| Crystal | Space group | Case | Theory | Remark | Electron affinity [eV] | experiment |
|---|---|---|---|---|---|---|
| Ca1 Rb2 Se4 Sn2 | C2/m | (010) surface, 8.3 Å film | DFT (PBEsol) | - | 3.12 | - |
| As1 I1 Te1 | P2_1/m | ultrathin sheet, 4 layers | PBEsol+D3(BJ) | - | 4.46 | - |
| F6 In1 Rh1 | C2/m | ultrathin sheet, 2 layers | r2SCAN-L | - | 5.39 | - |
| As2 Ba1 Mn1 O8 | C2/m | (110) surface, 8.9 Å film | PBEsol+U | not the ground state | 4.85 | - |
| Cd1 Ge2 O6 Sn1 | C2/c | (001) surface, 5.3 Å film | hybrid DFT (HSE06) | - | 3.43 | - |
| Cu2O | Cmcm | (100) surface, 7.4 Å film | DFT (PBEsol) | - | 4.38 | Cu2O (cuprite, Pn-3m): electron affinity 3.1 eV (300 K, approximate value) |
| Cs1 Gd1 Te4 | P4/nbm | (100) surface, 6.8 Å film | hybrid DFT (HSE06) | - | 3.60 | - |
| Ag1 Au1 K2 O4 | Amm2 | (010) surface, 4.3 Å film | DFT (PBEsol) | - | 2.79 | - |
| Sc2TiO5 | Cmcm | (001) surface, 10.0 Å film | DFT (r2SCAN) | - | 3.78 | - |
| Te3 Ti2 | C2/m | (001) surface, 17.3 Å film | hybrid DFT (HSE06) | - | 4.25 | - |
| Cd1 Mg1 S2 | R3m | (11-20) surface, 10.2 Å film | r2SCAN+D3(BJ)-ATM | - | 3.64 | - |
| uranium dinitride | Fm-3m | (111) surface, 12.1 Å film | rSCAN | - | 4.72 | - |
| Br6 Mg2 Ni1 | C2/m | ultrathin sheet, 2 layers | HSE06+D3 | - | 4.18 | - |
| Bi1 Fr1 Zn1 | P-6m2 | (11-20) surface, 11.7 Å film | DFT (PBEsol) | - | 3.06 | - |
| Cd1 Cu2 S4 Si1 | I-42m | (100) surface, 5.4 Å film | DFT-LDA | - | 4.73 | - |
| Al2SiS | I-42d | (110) surface, 7.8 Å film | HISS | - | 4.15 | - |